DFT results

* a-SiO<sub>2</sub> with a surface OH coverage of 4.1 per nm², reaction O-H* + Ru(PhEt)(Et-chd) → O-Ru(PhEt)(Et-chd·H)* (Ru(PhEt)(Et-chd) = (1-ethyl-1,4-cyclohexadiene)(ethylbenzene)ruthenium) at a full inhibitor layer of acetic acid (bound by AcOH + OH* → C2H3O2* + H2O; 3.4 per nm²), less one molecule per cell,, lateral cell area: 1.45 nm²: rev-vdW-DF2//r²SCAN+rVV10 (remark: not checked against measurements; a spectator ligand has slipped on or left its metal; an unconfirmed saddle; one patch of a glass that a learned potential made; the slab has a lower form) energy of the transition state with respect to the separated reactants 0.94 eV, TS energy on the inhibited surface relative to that on the uninhibited surface, each at its best site 1.58 eV
* gas-phase reaction Ir(hfac)(chd) + H2 → IrH(chd) + Hhfac, chd: 1,3-cyclohexadiene, hfac: hexafluoroacetylacetonato: transition-state theory on ωB97M-V//PBE0-D3(BJ) (remark: not checked against measurements; the saddle lies below the separated products; oxidative addition wasn't searched) lg(k′/s⁻¹) at 200 °C and 100 Pa coreactant partial pressure, pseudo-first-order -8.4, lg(k′/s⁻¹) at 300 °C and 100 Pa coreactant partial pressure, pseudo-first-order -5.0, lg(k′/s⁻¹) at 400 °C and 100 Pa coreactant partial pressure, pseudo-first-order -3.4
* an O vacancy near the interface of amorphous SiO2 on amorphous InGaZnO4 (model 2), 2.1 Å into the amorphous InGaZnO4 from interface 2, total charge 0, reaction: the O vacancy + H2 → 2 H on its cations: HSE06 hybrid DFT (remark: one path at one site in one model; the H2 is bound to the site; not checked against measurements) relative energy of the transition state (zero: separated neutral site and H<sub>2</sub> gas molecule) 1.31 eV, E<sub>FS</sub> relative to neutral site + H<sub>2</sub>(g) 0.06 eV
* surface step MoO<sub>2</sub>(CH<sub>3</sub>)I* + H* → MoO<sub>2</sub>I* + CH<sub>4</sub>* on the (321) face of molybdenum: optB88-vdW//rev-vdW-DF2 (remark: this method puts whole depositions too far uphill) reaction energy E<sub>rxn</sub>, non-interacting separate adsorbates 0.61 eV
* gaseous Cu(OAc)2, name: bis(acetato)copper: PBE0-D3(BJ)//ωB97X-D3(BJ) (remark: not checked against measurements; the double hybrid and the other functionals disagree) electron affinity (adiabatic, anion rearranged) 2.31 eV, vertical detachment energy (VDE) of the structurally rearranged anion 3.80 eV
* AlMe2Cl adsorbed on bare anatase TiO2(001), molecular adsorption, coverage 0.78 nm⁻²: r²SCAN+rVV10 (remark: the real surface's reconstruction is left out; at best metastable, as a reacted form is lower in r2SCAN+rVV10) shortest bond from adsorbate C to surface Ti 2.20 Å, shortest bond from adsorbate Al to surface O 1.83 Å, largest change in Al-C bond length on adsorption 0.346 Å, largest change in Al-Cl bond length on adsorption 0.182 Å, largest change in C-H bond length on adsorption 0.015 Å
* 2H-aluminium nitride, barium substitutional on aluminum: DD-RSH-CAM shortest Ba–N separation, defect charge -1 2.39 Å, off-center distance of the Ba dopant, charge state -1 0.13 Å
* amorphous indium gallium zinc oxide with an atomic ratio of In:Ga:Zn = 1:3:2, Ga atom (neighbours O at 1.84, 1.85, 1.86 and 1.92 Å; nearest metal Zn at 2.82 Å; 4.86 Å from the defect) at an O vacancy holding one H (charge 0; as H on metal; the missing O was bonded to 1 Ga and 3 Zn; nearest metals Zn at 1.4 Å, Ga at 1.8 Å, Ga at 3.2 Å, Zn at 3.4 Å and Ga at 3.6 Å): r2SCAN meta-GGA (remark: a learned potential made the glass; this form is never the stable one in HSE06) l = 0 component of the spin population in the atom's PAW augmentation sphere 0.004 electrons, l = 1 projected spin population in the atom's PAW augmentation sphere 0.004 electrons, net spin of d character in the atom's projector augmented-wave sphere 0.001 electrons
* gas-phase reaction CoCl → Co + Cl: a collision-limit estimate on ωB97M-V//PBE0-D3(BJ) (remark: not checked against measurements; unsure, as CCSD(T) disagrees) log10 k<sub>∞</sub> (s⁻¹), upper bound, 200 °C -23.4, log10 k<sub>∞</sub> (s⁻¹), upper bound, 300 °C -16.7, log10 k<sub>∞</sub> (s⁻¹), upper bound, 400 °C -11.9
* the gas-phase dissociative ionization e⁻ + TeHI → TeH⁺ + I + 2 e⁻: CCSD(T)//ωB97X-D3(BJ) (remark: not checked against measurements) thermochemical threshold E<sub>th</sub>(0 K) 10.51 eV
* am-Al<sub>2</sub>O<sub>3</sub> with a surface F concentration of 7.2 at./nm², Cl atom (bonded to Ta, and to Al of the surface; Cl-Ta 2.62 Å, Cl-surface Al 2.19 Å) of intact adsorbed TaCl5, surface coverage 0.90 nm⁻²: PBEsol ΔSCF on r²SCAN+rVV10 geometries (remark: its lab check passed, but had no case like this; one small patch, and a learned potential made the glass; the surface is metastable, as it has a lower form; a bond of the surface opens) E<sub>B</sub>(Cl 2p3/2) (adsorbate-free surface E<sub>vac</sub> = 0, calibrated to one experimental line) 205.97 eV
* aqueous conversion of [Zn(C3H6NO2)(H2O)4]⁺ (octahedral, singlet, ligand bound by 1 amine N and 1 carboxyl O) to [Zn(C3H6NO2)(H2O)3]⁺ (trigonal bipyramidal, singlet, ligand bound by 1 amine N and 1 carboxyl O), balanced by liquid water; ligand, in any protonation state: β-alaninate: r²SCAN-D4/SMD//B3LYP-D4 with no outer waters (remark: not checked against measurements) standard Gibbs free energy change at 25 °C 9.3 kJ mol⁻¹
* interstitial H in amorphous InGaZnO4 of low density (4.75 g/cm³), mean over 4 sites with 1 Ga + 1 Zn around the hydroxyl's O, Fermi level at the conduction band minimum, against ½H2: HSE06 hybrid DFT (remark: a learned potential made the glass; not checked against measurements) defect formation energy E^f[X^q] for q = +1 -0.57 eV
* SiO<sub>2</sub> on polar-face GaN, O atom (bonded to 1 H at 0.98 Å, 1 Si at 1.68 Å and 1 Ga at 1.92 Å; bonded to the added H; 2.9 Å into the amorphous SiO2 from the interface at the N face (000-1) of GaN) at interstitial H (charge +1; 3.6 Å into the amorphous SiO2 from the interface at the N face (000-1) of GaN) in a stack: PBEsol ΔSCF on HSE06 geometries (remark: atoms' shifts narrowly missed their lab check; one small model of the interface) O 1s core-level shift (CLS) referenced to the same atom in the defect-free cell 3.31 eV, contribution of initial-state effects to the oxygen 1s XPS shift compared with the same atom without the defect 2.86 eV, contribution of final-state screening to the oxygen 1s XPS shift compared with the same atom without the defect 0.45 eV
* polar orthorhombic (Pca21) HfO<sub>2</sub> with Sr on 3.12% of the cation sites and compensating vacancies on 1.56% of the O sites, on a (001) polar-phase template at -2% epitaxial strain, in its own energetically favored orientation, one Hf<sub>31</sub>SrO<sub>63</sub> quasirandom configuration: DFT (PBEsol) (remark: not checked against measurements) energy relative to the polar o-phase (Pca2_1) film -23.3 meV per formula unit
* bare Cu(111) surface, ordered monolayer of the thiol C2H6S (R-SH → RS* + ½ H2, R = ethyl), molecules packed at 4.55 per nm², 1 to a cell: r²SCAN+rVV10 on rev-vdW-DF2 geometries (remark: not checked against measurements; without the metal adatoms that real thiolates bind) reaction energy per molecule relative to the uncoated surface and gas-phase molecules (negative = favorable) -1.41 eV